{"formula": "Mg2SnGeO6", "sg": "R3", "case": "neutral Sn-on-Ge antisite, 40-atom cell", "xc": "vdW-DF2", "calculated largest energy gap near the Fermi level [eV]": 3.187, "calculated energy gap between occupied and unoccupied states [eV]": 3.187}
{"formula": "AlGaIn5N7", "sg": "R3m, no. 160", "xc": "r²SCAN", "calculated largest energy gap near the Fermi level [eV]": 0.328, "calculated energy gap between occupied and unoccupied states [eV]": 0.328}
{"formula": "ordered Sn0.5Si0.5O2", "sg": "Cmmm, no. 65", "case": "N on the O site (NO) (4-fold site), +3% equibiaxial strain parallel to (010), a {110} plane of the underlying tetragonal lattice, N doping level 12.5%", "xc": "HSE06@PBE", "calculated largest energy gap near the Fermi level [eV]": 2.685, "calculated energy gap between occupied and unoccupied states [eV]": 2.685, "net spin magnetic moment per cell [Bohr magnetons]": 1, "maximum spin magnetic moment on a single atom [Bohr magnetons]": 0.316}
{"formula": "ordered GaSe0.5S0.5", "sg": "P-6m2, no. 187", "xc": "DFT-LDA", "calculated largest energy gap near the Fermi level [eV]": 0.829, "calculated energy gap between occupied and unoccupied states [eV]": 0.829}
{"formula": "ordered Hf1.5Ti1.5N2O3", "sg": "Cm, no. 8", "xc": "r²SCAN", "calculated largest energy gap near the Fermi level [eV]": 2.301, "calculated energy gap between occupied and unoccupied states [eV]": 2.301}
{"formula": "K4ZnP2", "sg": "R-3m", "case": "neutral P vacancy, under +1% of biaxial strain in the (0001) plane, 28-atom cell", "xc": "GGA-PBEsol", "remark": "doubtful: the moment doesn't fit the electron count, so bands are partly filled on this k-mesh", "calculated largest energy gap near the Fermi level [eV]": 1.039, "calculated energy gap between occupied and unoccupied states [eV]": 0.000}
{"formula": "Ba2OTe", "sg": "C2/m, no. 12", "case": "neutral Te vacancy defect (VTe), +0.75% biaxial epitaxial strain on (11-20) (ordered-phase indexing), 36-atom simulation cell", "measured": "undoped Ba2OTe (P4/nmm): optical gap 3.0 eV (approximate value)", "xc": "HSE", "calculated largest energy gap near the Fermi level [eV]": 0.936, "calculated energy gap between occupied and unoccupied states [eV]": 0.000, "net spin magnetic moment per cell [Bohr magnetons]": 2, "maximum spin magnetic moment on a single atom [Bohr magnetons]": 0.019}
{"formula": "Cl8Li6Mg", "sg": "I4/mmm, no. 139", "case": "Na on the Li site (NaLi), 1 in every 12 substituted", "xc": "GGA-PBE", "calculated largest energy gap near the Fermi level [eV]": 6.102, "calculated energy gap between occupied and unoccupied states [eV]": 6.102}